First-principles data

binary-encounter-Bethe (BEB) theory on Hartree-Fock orbitals with an ωB97M-V threshold predicts that gaseous InH2(NEt2) (name: (diethylamido)dihydridoindium) (remark: not checked against measurements) has a peak value of the total electron ionisation cross-section Q_ion of 17.9 Å² and an electron energy E_max at peak ionization cross section of 75 eV.

HSE06 on r2SCAN geometries predicts that an In atom (bonded to 5 O; 4.00 Å from the defect) at an O vacancy holding one H (charge -1; as H on metal; the missing O was bonded to 1 In, 1 Ga and 1 Zn; nearest metals Ga at 1.8 Å, Zn at 2.1 Å, In at 2.7 Å, In at 3.0 Å and Zn at 3.0 Å) in amorphous mixed oxide of indium, gallium and zinc in the atomic proportions 5:1:6 (remark: such values missed their lab check, which had only other elements; a learned potential made the glass; it may ionize in a larger cell; metals trap two of the electrons, and in HSE06 such forms are almost never as stable as charge +1; includes a lasting rearrangement of the glass) has a C_Q (e²qQ/h) of ¹¹⁵In of 314 MHz.

scalar-relativistic ωB97M-V predicts that a two-atom system of uncharged Kr and Sb in free space (pair energy minus the sum of the isolated-atom energies, lowest state found) (remark: not checked against measurements) has an E_int at R = 1.3 Å of 72.89 eV, an E_int at R = 1.4 Å of 50.87 eV, an E_int at R = 1.5 Å of 35.53 eV, an E_int at R = 1.6 Å of 24.84 eV, an E_int at R = 1.8 Å of 12.27 eV and an E_int at R = 2 Å of 6.258 eV.

RPBE//rev-vdW-DF2 predicts that an adlayer of atomic Al on Mo(110) (1.12 nm² cell) (remark: not checked against measurements) has a ΔE_f per adsorbate at 0.9 nm^-2 vs. Al(s), mean of -0.36 eV, a ΔE_f per adsorbate at 10.7 nm^-2 vs. Al(s), mean of -0.78 eV, a ΔE_f per adsorbate at 12.5 nm^-2 vs. Al(s), mean of -0.76 eV and a ΔE_f per adsorbate at 14.3 nm^-2 vs. Al(s), mean of -0.73 eV.

r2SCAN+rVV10 predicts that an isolated slab of 4 cation layers cleaved from bulk rutile TiO₂ (P42/mnm) along the (101) plane (uncovered surfaces) (remark: not checked against measurements) has a surface stress σ_s parallel to the 4.58 Å side of the cell (+ tensile, − compressive) of 0.29 N/m, a diagonal component of the surface stress tensor perpendicular to the 4.58 Å lattice vector (tension taken as positive) of 0.21 N/m and a magnitude of the surface stress f_xy (x along the 4.58 Å cell edge) of 0.03 N/m.

HISS gives one absorbed water molecule (undissociated or split into a hydroxyl pair) in an amorphous oxide with cation ratio In:Ga:Zn = 3:2:1 (at a site beside a void where it rests at charge 0 as two hydroxyls, with O bonded to In at 2.11 Å, In at 2.14 Å, and O bonded to Zn at 1.99 Å, In at 2.06 Å) (remark: a learned potential made the glass; not checked against measurements, and a related check on crystals missed; one site in one model) a total energy of the two-hydroxyl configuration minus that of the molecular configuration of -0.40 eV.

transition-state theory on r2SCAN+rVV10 predicts that the reaction MoOF4 → MoF4* + O* at a full inhibitor layer of acetylacetone (enol) (bound by Hacac → C5H7O2* + ½ H2; 2.7 per nm²), less one molecule per cell, on clean (110) surface of tungsten (1.48 nm² surface unit cell, gas-phase pressure of 10 Pa) (remark: not checked against measurements; with estimated vibrations) has an E_a(from adsorbed state, 400 °C) in the Arrhenius rate law of 0.35 eV, a log10 of the pre-exponential factor for the reaction from the adsorbed state in s⁻¹ at 400 °C of 13.2, a lg(k/s⁻¹) for the reaction starting from the adsorbed state, 400 °C of 10.7, a log10 of the backward rate constant (s⁻¹) at 400 °C of 5.3 and a log10 of the reactive sticking coefficient at 400 °C of 0.0.

one-shot HSE06 on r2SCAN+rVV10 orbitals and geometries predicts that a freestanding (101̄0)-oriented film of wurtzite AlN (P63mc, 2 cation layers thick) (uncovered surfaces) (remark: not checked against measurements; it may have no barrier to the lower form; only metastable) has a surface formation energy (mean of both faces) of 2.2 J m⁻² and an energy referenced to the bulk hexagonal wurtzite (P63mc) crystal of 1056.0 meV per cation.

transition-state theory on r2SCAN+rVV10 gives the reaction SiH3Cl(g) → SiH3* + Cl* (dissociative adsorption) at neighbouring atoms of two dimers in one row (bare Si and bare Si) on otherwise H-covered Si(001)-2×1 (2.36 nm² cell) (remark: this method missed its lab check on barriers) a log k (base 10, s⁻¹) referenced to the adsorbed state, T = 800 °C of 10.6.

r²SCAN gives an O atom (bonded to 1 In, 1 Ga and 1 Zn; 2.98 Å from the defect) at an O vacancy holding one H (charge -1; as H on metal; the missing O was bonded to 1 In, 1 Ga and 1 Zn; nearest metals In at 1.5 Å, Ga at 1.7 Å, Zn at 1.9 Å, Zn at 3.4 Å and Zn at 3.4 Å) in a-InGaZnO₄ (low density, 5.24 g/cc) (remark: such values missed their lab check; a learned potential made the glass; metals trap two of the electrons, and in HSE06 such forms are almost never as stable as charge +1) a ¹⁷O NMR quadrupolar coupling parameter C_Q of 5.30 MHz and a quadrupolar asymmetry parameter η_Q of 0.08.

r2SCAN+rVV10 with PBEsol's Born charges and ε∞ predicts that rutile TiO2 with 1 Ca for Ti and 1 O vacancy in 8 formula units (lowest arrangement found, stress-free, space group Cm, the ideal rutile cell's axes a ≤ b, single domain at 0 K and fixed strain) (remark: this method missed its lab check; undoped rutile TiO2 comes out much too soft) has an average total (electronic + ionic) dielectric constant of 32.3, an ε_s along a of 32.0, a static permittivity in the b direction of 32.0 and a c-axis static κ of 33.1.

r2SCAN+rVV10//rev-vdW-DF2 predicts that Ru(C₂H₅)Cl(CO)₃* dissociation to Ru(C₂H₄)Cl(CO)₃* + H* at the (0001) surface of ruthenium (remark: the same calculation in rev-vdW-DF2 missed its lab check; a ligand is bound by another atom than usual; further bonds break past the saddle) has an activation energy from the adsorbed reactant of 0.99 eV.

r2SCAN on r2SCAN+rVV10 geometries predicts that a surface Zn atom (bonded to 3 O, and to O of the adsorbate; 1.4 Å below the adsorbate-free surface's top heavy atom) beside the adsorbed product of the step O-H* + MoO2Cl2 → O-MoO2Cl* + HCl on hydroxylated wurtzite ZnO(0001) with a bridging OH density of 5.6 × 10¹⁴ cm⁻² (adsorbate coverage of 0.92 per nm²) (remark: the slab has an unscreened polarization field; the product may have lower forms) has a Bader atomic charge q(Zn) in the electronic ground state of 1.29 e and a Bader charge on core-ionised Zn, counting the hole's positive charge of 1.87 e.

r2SCAN+rVV10 gives the reaction O-H* + SiMe2(NMe2)2 → O-SiMe2(NMe2)* + HNMe2 (SiMe2(NMe2)2 = bis(dimethylamino)dimethylsilane) on amorphous-like RuO₂ layer on Ru(0001) with 3.8 surface OH per nm² (modelling Ru's native oxide) (lateral cell area: 1.57 nm²) (remark: not checked against measurements; its electronic state is in doubt; one patch of a glass that a learned potential made; the gaseous product is hardly bound there) a reaction energy to the adsorbed products, relative to the separated reactants of -1.21 eV.

r2SCAN+rVV10 predicts that the reaction H* + H* → H2(g) (recombinative desorption) at two bonded surface atoms (Ge-H and Ge-H) on H-covered Ge(110) (1.36 nm² cell) has a d(H–H) at the TS (bond formed) of 0.91 Å, a TS bond length of the shorter of the two Ge–H bonds that are cleaved of 1.95 Å, a transition-state interatomic distance of the Ge–H bond broken in the reaction, larger of two values of 1.96 Å and a lower bound on the TS imaginary frequency of 715 cm⁻¹.

spin-polarized r2SCAN+rVV10 on geometries relaxed without spin predicts that a metal–ferroelectric–metal stack (P4mm KNbO₃ (001) film, VN (001) electrodes, short-circuited) (17 cation planes thick, ending in NbO2, rock-salt VN strained to fit the film, abrupt single-domain model) (remark: the same calculation in r2SCAN+rVV10 missed its lab check; sensitive to the k-mesh; carriers spilled into the film in r2SCAN+rVV10, so barriers and fields reflect a pinned band edge, not the interface; includes any change in the interface's bonding) has an n-type Schottky barrier for P away from the electrode relative to P toward it of 0.02 eV.